Simulation summary

Within MACE-MPA-0 (machine-learned potential), monoclinic CrAgTe₄ in P2/m, no. 10 is found to have an elastic Debye temperature θ_D of 157.2 K. Within SevenNet-0 (machine-learned potential), hexagonal dihafnium silicide (Hf₂Si) in P6̄2m, no. 189 is found to have an elastic Debye temperature θ_D of 239.9 K. monoclinic Zn₂Ga₂N₂SO in Pm, no. 6 was studied in PBEsol, where its elastic Debye temperature θ_D equals 461.3 K. Within GFN1-xTB (tight binding), orthorhombic InAl₅P₆ in C222, no. 21 is found to have an elastic Debye temperature θ_D of 417.1 K. Within r2SCAN, tetragonal bismuth antimonate (BiSbO₄) in I4₁/amd, no. 141 (at the lattice parameters of BiVO₄) is found to have an elastic Debye temperature θ_D of 272.4 K. hexagonal AuNiS₂ in P6₃/mmc, no. 194 was studied in PET-OMat-S (machine-learned potential), where its elastic Debye temperature θ_D equals 242.3 K. Within GFN1-xTB (tight binding), orthorhombic B₄P₃As in Amm2, no. 38 (at the lattice parameters of B₄P₃Sb) is found to have an elastic Debye temperature θ_D of 827.8 K. tetragonal MoRh₂ in I4/mmm, no. 139 was studied in HSE06, where its elastic Debye temperature θ_D equals 489.1 K. Within SevenNet-l3i5 (machine-learned potential), orthorhombic InAl₄P₄Sb in Imm2, no. 44 is found to have an elastic Debye temperature θ_D of 363.7 K. Within PBEsol, trigonal Ca₂CN₂H₂ in P3̄m1, no. 164 is found to have an elastic Debye temperature θ_D of 428.0 K. Within MACE-MPA-0 (machine-learned potential), monoclinic Ge₇Si₂C₃ in Cm, no. 8 is found to have an elastic Debye temperature θ_D of 389.8 K. Within PBEsol, trigonal GeSeO in P3₁, no. 144 is found to have an elastic Debye temperature θ_D of 250.6 K. monoclinic Ag₂CaI₄ in C2/m, no. 12 was studied in PBEsol, where its elastic Debye temperature θ_D equals 101.3 K. orthorhombic TiTaIrCo₅ in Pmm2, no. 25 was studied in PBEsol, where its elastic Debye temperature θ_D equals 493.5 K. Within PBEsol, orthorhombic RuPd₃Ir₂Si₃ in Amm2, no. 38 (at the lattice parameters of RuPd₃Ni₂Si₃) is found to have an elastic Debye temperature θ_D of 382.8 K. orthorhombic Sb₄N₆O in Pnnm, no. 58 was studied in r2SCAN, where its elastic Debye temperature θ_D equals 281.8 K.